rVV10 gives VMn2Se3 in Pm a cell parameter a of 7.098 Å, a b of 3.575 Å and a lattice parameter c of 9.776 Å. r2SCAN predicts that Ba2AuAg3Sn4 in C222 has a cell parameter a of 6.800 Å, a b of 6.838 Å and a lattice parameter c of 11.49 Å. r2SCAN predicts that Zr replacing vanadium (site 3 of 5) in V9Mo2 in C2/m (11.1% Zr) has a cell parameter a of 12.49 Å, a b of 4.425 Å, a lattice parameter c of 6.552 Å, an average distance from the dopant site to its 14 nearest neighbors of 2.881 Å and a relative change in mean atomic volume of 5.758 %. r2SCAN predicts that La3Ir8In in R3m has a cell parameter a of 5.407 Å and a lattice parameter c of 26.51 Å. r2SCAN gives Cd5Zn3S3Se5 in P3m1 a cell parameter a of 4.114 Å and a lattice parameter c of 27.49 Å. r2SCAN predicts that N replacing C (next to 3 Mo and 1 W) in W2MoSiC4 in P3m1 (1 in 16) has a cell parameter a of 3.122 Å, a lattice parameter c of 11.45 Å, an average distance from the dopant site to its 4 nearest neighbors of 1.998 Å and a relative change in mean atomic volume of -0.367 %. r2SCAN predicts that Ta3In in P4/mmm has a cell parameter a of 3.432 Å, a lattice parameter c of 6.355 Å, a theoretical density of 14.59 g/cm^3, an average nearest-neighbour interatomic distance of 2.868 Å and a smallest interatomic separation of 2.834 Å. r2SCAN gives Sn substituting for Al in In6AlN7 in R3m (1 in 4) a cell parameter a of 3.488 Å, a lattice parameter c of 60.04 Å, an average distance from the dopant site to its 4 nearest neighbors of 2.167 Å and a relative change in mean atomic volume of 1.428 %. r2SCAN predicts that Sb replacing Bi in Ba2BiTaO6 in R-3 (1 in 4) has a cell parameter a of 6.116 Å, a lattice parameter c of 14.65 Å, an average distance from the dopant site to its 6 nearest neighbors of 2.335 Å and a relative change in mean atomic volume of 0.141 %. r2SCAN gives Al7P6As in Imm2 a cell parameter a of 3.895 Å, a b of 27.26 Å and a lattice parameter c of 5.503 Å. r2SCAN predicts that Bi substituting for Sn in a sheet of ZrSnS4 (1 in 6) has a cell parameter a of 3.690 Å, a b of 6.472 Å, a thickness excluding van der Waals radii of 3.074 Å, an average distance from the dopant site to its 6 nearest neighbors of 2.709 Å and a relative change in area per atom of 0.967 %. r2SCAN gives Sr3TiAl2O9 in P-3m1 a cell parameter a of 5.420 Å and a lattice parameter c of 6.645 Å.